Simulation summary

According to r2SCAN, Y3MnAl3Ge2 in P-62m has a density of states within about 0.4 eV of the Fermi energy of 0.458 states/eV per atom, a degree of spin polarisation around E_F of -20.16 % and a maximum atom-resolved spin moment of 3.041 μB. According to HSE06, a Pb dopant on an Ag site (Pb_{Ag}) (13-fold site) in Ag₂Sn in P6̄2m (1-in-18 replacement) has a density of states within about 0.4 eV of the Fermi energy of 0.273 states/eV per atom. According to BLYP, a neutral C interstitial (Cᵢ) in ZrOsAs in P31m (calculated in a cell of 27 atoms) has a density of states within about 0.4 eV of the Fermi energy of 0.399 states/eV per atom. At the HSE06 level, a Bi dopant on a Pb site (Bi_{Pb}) in PtPb₂ in I4/mcm (1-in-16 replacement) shows a density of states within about 0.4 eV of the Fermi energy of 0.409 states/eV per atom. At the r2SCAN level, Sn substituting for Al (next to 7 Ag and 5 Al) in Ag5Al7 in Cmmm (7.14% Sn) shows a density of states within about 0.4 eV of the Fermi energy of 0.307 states/eV per atom. According to rVV10, CaMgAg5 in I-4m2 has a density of states within about 0.4 eV of the Fermi energy of 0.372 states/eV per atom. At the optB86b-vdW level, a Hf dopant on a Pt site (Hf_{Pt}) in A15 Nb₃Pt in Pm3̄n (1-in-8 replacement) shows a density of states within about 0.4 eV of the Fermi energy of 1.043 states/eV per atom. At the r2SCAN level, a neutral vacancy on the Zr sublattice (V_{Zr}) (7-fold site) in Zr₅AlSn₃ in P6₃/mcm (calculated in a cell of 36 atoms) shows a density of states within about 0.4 eV of the Fermi energy of 0.659 states/eV per atom. At the r2SCAN+rVV10 level, a neutral vacancy on the Cr sublattice (V_{Cr}) in HfCrAl₆ in P4/mmm (calculated in a cell of 32 atoms) shows a density of states within about 0.4 eV of the Fermi energy of 0.296 states/eV per atom, a degree of spin polarisation around E_F of -18.52 %, a total magnetic moment per cell of 5.464 μB and a maximum atom-resolved spin moment of 2.741 μB. At the HSE06 level, CaAg₄P₂ in Cmmm shows a density of states within about 0.4 eV of the Fermi energy of 0.195 states/eV per atom. At the AM05 level, a Fe dopant on a Zr site (Fe_{Zr}) in AlB2-type ZrB₂ (1-in-8 replacement) shows a density of states within about 0.4 eV of the Fermi energy of 0.192 states/eV per atom, a degree of spin polarisation around E_F of -6.86 %, a total magnetic moment per cell of 3.162 μB and a maximum atom-resolved spin moment of 2.708 μB. According to LDA, a Ta dopant on a Nb site (Ta_{Nb}) (site 1 of 2) in HfNb₃C₄ in Cmmm (1-in-12 replacement) has a density of states within about 0.4 eV of the Fermi energy of 0.332 states/eV per atom.